formula  space group  method  result
Ta3Al5 intermetallic  Pmmm, no. 47  LDA+SOC  density of states within about 0.2 eV of the Fermi level 0.498 states/eV per atom
Pt4Ta3Nb  I4/mmm  GGA-PBEsol  density of states within about 0.2 eV of the Fermi level 0.558 states/eV per atom; shear modulus (Hill average) 131.2 GPa; Young's modulus (Hill average) 338.3 GPa; elastic constant C11 497.8 GPa; elastic constant C12 104.5 GPa; elastic constant C13 188.2 GPa
barium scandium selenide BaScSe2  R-3m, no. 166  LDA  density of states within about 0.2 eV of the Fermi level 0.470 states/eV per atom; mean Fermi velocity 5.087 10⁵ m/s
MoAl4  I4/m  optB88-vdW  density of states within about 0.2 eV of the Fermi level 0.538 states/eV per atom
BaYSb  P4/nmm  LDA  density of states within about 0.2 eV of the Fermi level 1.525 states/eV per atom
Zr3TaCN3  Amm2, no. 38  LDA  density of states within about 0.2 eV of the Fermi level 0.319 states/eV per atom
CuRh3 intermetallic  I4/mmm, no. 139  WC  density of states within about 0.2 eV of the Fermi level 1.195 states/eV per atom; mean Fermi velocity 3.107 10⁵ m/s
Sr2In intermetallic  I4/mmm, no. 139  AM05  density of states within about 0.2 eV of the Fermi level 0.810 states/eV per atom; mean Fermi velocity 4.701 10⁵ m/s